Compound, Space group, System, Method, Calculated E_g (direct) [eV]
Mg2 S1 Te1, "P4/mmm, No. 123", -, GW (G0W0 from LDA), 2.259
HfZrO4, P21/c, -, PBE0@PBE, 6.438
barium mercury fluoride (BaHgF₄), "R3̄m, No. 166", 2 GPa, PBE0@PBE, 5.317
cadmium zinc telluride (Cd₃ZnTe₄), "Cm, No. 8", "biaxial ε_∥ = -3%, (001) plane", r²SCAN, 1.197